Task: estimate the hybrid DFT (HSE06) result for S on P's site in zinc-blende InP (F-43m) (in its lowest form at each charge).
Answer: isotropic principal value of the elastic dipole (positive if it expands the crystal) (charge +1, Fermi level at the valence band top) 1.1 eV